According to MACE-MPA-0 (machine-learned potential), ScSbO4 in Cmmm (biaxially strained by -1% in the (010) plane) has a strain energy of 3.936 meV atom⁻¹ and an average in-plane stress (σxx + σyy)/2 (tensile > 0) of -5.269 GPa.